{"compound": "ZnInGaO4", "space_group": "R3m", "system": "substitutional Sn impurity at the Zn site, ordered approximant, net defect charge +2 e, 1×10²⁶ defects/m³, e-ph scattering omitted", "method": "r2SCAN + T-matrix and Boltzmann transport", "remark": "this method missed its lab check on dopants that give free carriers; the defect's scattering is probably a little low; the real, disordered material conducts heat much less well", "average phonon-defect scattering rate at 0.5 THz due to force-constant changes only [ns⁻¹]": 0.011, "average phonon-defect scattering rate at 1 THz due to force-constant changes only [ns⁻¹]": 0.16, "average phonon-defect scattering rate at 1.5 THz due to force-constant changes only [ns⁻¹]": 0.94, "average phonon-defect scattering rate at 2 THz due to force-constant changes only [ns⁻¹]": 6.0, "average phonon-defect scattering rate at 3 THz due to force-constant changes only [ns⁻¹]": 34, "average phonon-defect scattering rate at 4 THz due to force-constant changes only [ns⁻¹]": 31}